Computed values

Formula & Space group & System & Theory & Remark & Result \\
\hline
SnGe & F-43m & - & SCAN & - & DOS near E$_{F}$ (about ±0.4 eV) 0.061 states/eV per atom \\
Ag$_{3}$Cu$_{2}$In & P$\bar{6}$m2, No. 187 & Au-for-Ag substitution (next to 12 Ag), 1/12 substitution & PBEsol & - & DOS near E$_{F}$ (about ±0.4 eV) 0.281 states/eV per atom \\
Pt$_{3}$Ni$_{5}$Si$_{4}$ & P3m1, No. 156 & Bi-for-Si substitution (next to 8 Ni and 3 Pt), doped with 25% bismuth & LDA & - & DOS near E$_{F}$ (about ±0.4 eV) 0.448 states/eV per atom \\
Ti$_{2}$CN & Pmmm, No. 47 & Zr-for-Ti substitution (next to 6 N), doped with 4.17% zirconium & PBEsol & - & DOS near E$_{F}$ (about ±0.4 eV) 0.309 states/eV per atom \\
Ru$_{4}$Pb$_{4}$O$_{13}$ & I$\bar{4}$m2, No. 119 & - & r2SCAN & - & DOS near E$_{F}$ (about ±0.4 eV) 0.524 states/eV per atom \\
GdRu2Si2 & I4/mmm & Au substituting for Ru, 25% Au & LAK & - & DOS near E$_{F}$ (about ±0.4 eV) 0.421 states/eV per atom; electron spin polarization in an energy window around E$_{F}$ -0.64 %; net spin magnetization integrated over the cell 14.23 μB; largest single-site spin moment (m$_{max}$) 6.764 μB \\
A15 niobium-germanium & Pm$\bar{3}$n, No. 223 & Bi-for-Ge substitution, doped with 25% bismuth & PBE & doubtful & DOS near E$_{F}$ (about ±0.4 eV) 0.906 states/eV per atom \\
WTaGeSi$_{3}$ & P4mm, No. 99 & - & LDA & - & DOS near E$_{F}$ (about ±0.4 eV) 0.239 states/eV per atom \\
Cd3Ag5Zn8 & Pm-3m & - & vdW-DF2 & - & DOS near E$_{F}$ (about ±0.4 eV) 0.233 states/eV per atom \\
Au$_{3}$Cu & Pm$\bar{3}$m, No. 221 & neutral Cu vacancy, 32 atoms/cell & PBE+D4 & - & DOS near E$_{F}$ (about ±0.4 eV) 0.288 states/eV per atom \\
CoAg$_{2}$Al$_{5}$ & P$\bar{3}$m1, No. 164 & Ga-for-Al substitution (next to 3 Ag and 9 Al), 1/20 substitution & PBE & - & DOS near E$_{F}$ (about ±0.4 eV) 0.441 states/eV per atom; electron spin polarization in an energy window around E$_{F}$ -11.11 %; net spin magnetization integrated over the cell 2.347 μB; largest single-site spin moment (m$_{max}$) 0.650 μB \\
selenium (Se) & Pbam, No. 55 & substitutional I impurity, doped with 6.25% iodine & r2SCAN+D3(BJ) & - & DOS near E$_{F}$ (about ±0.4 eV) 0.464 states/eV per atom \\
6R-calcium disilicide & - & Sn-for-Si substitution (site 1 of 2), 1/16 substitution & r2SCAN+D3(BJ) & doubtful & DOS near E$_{F}$ (about ±0.4 eV) 0.146 states/eV per atom \\
PtSn$_{4}$ & C2/c, No. 15 & neutral O at an interstitial site, 30 atoms/cell & PBEsol & - & DOS near E$_{F}$ (about ±0.4 eV) 0.335 states/eV per atom \\
Cr$_{2}$FeRuN & P4/mmm, No. 123 & - & r2SCAN+rVV10 & doubtful & DOS near E$_{F}$ (about ±0.4 eV) 1.078 states/eV per atom \\
CoCu & P$\bar{6}$m2, No. 187 & neutral Cu-on-Co antisite defect, 36 atoms/cell & PBEsol & - & DOS near E$_{F}$ (about ±0.4 eV) 1.013 states/eV per atom; electron spin polarization in an energy window around E$_{F}$ -61.15 %; net spin magnetization integrated over the cell 24.51 μB; largest single-site spin moment (m$_{max}$) 1.493 μB \\